DFT results

Q: What does r²SCAN+rVV10 give for AsRhSe in Pmn2<sub>1</sub>?
A: The magnetization M is 0.00 μB per atom.

Task: estimate the r²SCAN+rVV10 result for Tl3LaIn6Sn6Te18 in R32.
Answer: magnetization M 0.00 μB per atom

Task: estimate the DFT (r2SCAN) result for BaLa<sub>2</sub>O<sub>5</sub>Pt in P4/mbm.
Answer: magnetization M 0.00 μB per atom

Q: What does DFT (r2SCAN) give for Nb<sub>4</sub>O<sub>5</sub>Ti in P4/mmm?
A: The magnetization M is 0.00 μB per atom.

Task: estimate the DFT (r2SCAN) result for Y2GaAl5 in Amm2.
Answer: magnetization M 0.00 μB per atom

Q: What does DFT (r2SCAN) give for Pd<sub>2</sub>W in Immm?
A: The magnetization M is 0.00 μB per atom.

Q: What does DFT (LDA) give for ordered Ba<sub>0.5</sub>Ca<sub>0.5</sub>Sn<sub>3</sub> in P4/mmm?
A: The magnetization M is 0.00 μB per atom.

Q: What does DFT (r2SCAN) give for ClFHf<sub>2</sub>Mg<sub>6</sub>N<sub>6</sub> in Fm-3m?
A: The magnetization M is 0.00 μB per atom.

Task: estimate the r²SCAN+U result for MoO3 in P21.
Answer: magnetization M 0.00 μB per atom

Q: What does r²SCAN+U give for MoO<sub>4</sub>Rb<sub>3</sub> in Pnma (remark: the magnetic order is undecided)?
A: The magnetization M is 0.12 μB per atom.

Task: estimate the r²SCAN+rVV10 result for alpha-F<sub>2</sub>Pb in Pnma.
Answer: magnetization M 0.00 μB per atom

Task: estimate the DFT (r2SCAN) result for Na<sub>2</sub>S<sub>3</sub>ScSeY in R3m.
Answer: magnetization M 0.00 μB per atom